DFT results

wurtzite-type GaN with calcium substituted on 16.7% and tin on 16.7% of the cation sites, stress-free, one quasi-random Ga32Ca8Sn8N48 cell, uniform polarization reversal through the layered hexagonal structure by PBEsol (remark: the same calculation in r2SCAN+rVV10 missed its lab check; real films switch at far lower fields) => intrinsic coercive field for forward switching, from the steepest slope of the energy path 29.1 MV/cm, E_c (intrinsic, max. path slope, backward) 27.9 MV/cm
Sc- and H-doped o-HfO2 (Pca2₁), Sc on 6.25% of cation sites and H on 3.12% of anion sites, stress-free, one quasi-random Hf30Sc2O62H2 cell, uniform polarization reversal with oxygen crossing the cation planes, through Pbcm by r2SCAN (remark: the same calculation in r2SCAN+rVV10 missed its lab check; real films switch at far lower fields) => intrinsic coercive field for forward switching, from the steepest slope of the energy path 17.7 MV/cm, E_c (intrinsic, max. path slope, backward) 17.7 MV/cm